Simulation summary

Calculations on CH2C(O)CHCCH(ads) on the mixed Sc–Si termination of ScSi(010) (unit cell edges c < a < b) with rev-vdW-DF2 yield a net QTAIM charge on the adsorbate of -2.98 e, a change in work function due to adsorption of one adsorbate per 1.16 nm² of 0.51 eV and an upper end of the adsorbate's harmonic vibrational spectrum of 3114 cm-1.
With r2SCAN, we obtain for an O atom (neighbours Ga at 1.94 Å (which has 5 O), Zn at 1.96 Å (4 O), In at 2.21 Å (6 O), In at 2.25 Å (5 O); 2.45 Å from the defect) at an O vacancy (charge 0; the missing O was bonded to 3 In and 1 Zn; nearest metals In at 1.9 Å, In at 2.2 Å, Zn at 2.3 Å, In at 2.3 Å and Zn at 3.2 Å) in amorphous In-Ga-Zn oxide (In:Ga:Zn = 4:2:3) (remark: not checked against measurements; a learned potential made the glass; it may ionize in a larger cell; with the core hole its sign may differ) an initial-state contribution to the O 1s binding energy shift from the average over O atoms in the defect-free film of 0.08 eV and an O 1s binding energy shift without final-state effects, relative to the same atom in the absence of the defect of 0.50 eV.
Calculations on C on Si's site next to C on Si's site in β-Si3N4 (P63/m) (charge -1, spin 1/2, about C1 symmetry, nucleus: N with 1 C at 1.47 Å and 2 Si at 1.76 to 1.78 Å, 1.47 Å from the atom with the most spin) with r2SCAN on HSE06 geometries (remark: this charge is never the stable one) yield an e²Qq/h (¹⁴N) of -3.89 MHz and a ∫(ρ↑ − ρ↓) dV over the atom's Voronoi cell of 0.036 electrons.
Calculations on an isolated Mn adatom on Ta(110) with r2SCAN+rVV10 yield a nearest-neighbor Ta distance at the lowest-energy site of 2.65 Å, a height above the topmost atom of the clean surface at the most stable adsorption site of 2.00 Å, a net Bader charge at the lowest-energy adsorption site of -0.01 e and an abs(ms) of the adatom from Hirshfeld partitioning, lowest-energy adsorption site of 4.18 μB.
Calculations on a suspended (100)-oriented film, 0.95 nm in thickness, of Mo (Im-3m, cubic) (6-atomic-layer film with current flowing along [011] at 300 K) with PBEsol + non-self-consistent spin-orbit coupling on rescaled r2SCAN geometries (remark: not checked against measurements) yield a ballistic conductance per unit width of 11.3 G₀/nm, a ballistic Landauer conductance per cross-sectional area G/A of 0.934 ×10¹⁵ S/m², a per-area ballistic conductance ratio (G/A)/(G/A)_bulk of 0.764 and a conductivity relative to bulk at the same constant relaxation time of 0.394.
Calculations on ScCl3 on Al/Sc-terminated Al3Sc(111) with r2SCAN+rVV10//rev-vdW-DF2 (remark: the same calculation in rev-vdW-DF2 missed its lab check) yield a chemisorption or physisorption energy (negative if bound) of -3.12 eV and a formation energy referenced to solid Sc and gas-phase HCl and H2 of -7.66 eV.
Calculations on the second transition state in the aqueous cleavage of the Si-O bond of Si(OH)F2-OH by OH⁻ (3 further explicit waters, etchant at 1 mol/L, associative path; at this point: Si-O breaks and 2 H transfers) with ωB97M-V/SMD//B3LYP-D4 yield a Wiberg bond index (WBI) for the Si-O bond to the departing group of 0.26, a charge of the central Si in Knizia's intrinsic atomic orbital scheme of 1.98 e and a net atomic charge of the leaving O from IAO population analysis of -0.77 e.
With CCSD(T)//ωB97X-D3(BJ), we obtain for gaseous GeHF3 (name: trifluorogermane) a vertical IP of 14.54 eV.